{"formula": "Cd4Zn2Se5Te", "sg": "P3m1, #156", "case": "neutral Cd-on-Zn antisite (next to 4 Se), 36-atom cell", "xc": "HSE06", "calculated width of the largest electronic gap close to EF [eV]": 0.759, "calculated energy gap between occupied and unoccupied states [eV]": 0.759}
{"formula": "Nb7Pt", "sg": "R-3m, #166", "case": "Pd at the Pt position, 1 in 4", "xc": "r²SCAN", "N(E) within ~0.4 eV of EF [states/eV per atom]": 0.801}
{"formula": "Si2C", "sg": "I-4m2", "case": "Bi substituting for Si (next to 4 C), 1 in 20", "xc": "r2SCAN+SOC", "ΔE_sub [eV]": 4.43}
{"formula": "U2AsN2", "sg": "P-3m1", "case": "Si substituting for As, 25% Si", "xc": "mBEEF", "N(E) within ~0.4 eV of EF [states/eV per atom]": 1.394, "spin polarization ratio near the Fermi energy [%]": 90.31, "net spin magnetisation per cell [Bohr magnetons]": 11, "largest on-site spin moment [Bohr magnetons]": 1.552}
{"formula": "(110)-oriented Ca2AgN surface", "sg": "Cmcm, #63", "case": "10.4 Å film", "xc": "r²SCAN", "electron affinity [eV]": 2.47}
{"formula": "CaMg3Al8", "sg": "P3m1", "case": "neutral Al vacancy (site 3 of 4), 36-atom cell", "xc": "HSE12s", "N(E) within ~0.4 eV of EF [states/eV per atom]": 0.392}
{"formula": "GaGe2Bi", "sg": "I-42d", "xc": "PBEsol", "remark": "without LO-TO splitting", "maximum zone-center phonon frequency (no LO-TO splitting) [cm-1]": 261}
{"formula": "(11-20)-oriented CsRbZn2P2 surface", "sg": "P-3m1, #164", "case": "8.1 Å film", "xc": "LDA", "calculated Eg (direct) [eV]": 1.187}
{"formula": "BaIn3Bi2", "sg": "C2/m", "case": "(110) surface, 10.6 Å film", "xc": "PBEsol", "work function Φ [eV]": 3.45}
{"formula": "(10-10)-oriented Mg2Co3Ga surface", "sg": "P63/mmc, #194", "case": "12.6 Å film", "xc": "r²SCAN", "work function Φ [eV]": 3.83}
{"formula": "Hf4ZrS10", "sg": "P-3m1, #164", "case": "neutral S vacancy (site 2 of 5), 60-atom cell", "xc": "r²SCAN", "remark": "doubtful: the moment doesn't fit the electron count, so bands are partly filled on this k-mesh", "net spin magnetisation per cell [Bohr magnetons]": 1.192, "largest on-site spin moment [Bohr magnetons]": 0.110}
{"formula": "YSc3Al4O12", "sg": "Pm, #6", "xc": "HSE06", "calculated band gap Eg [eV]": 6.48}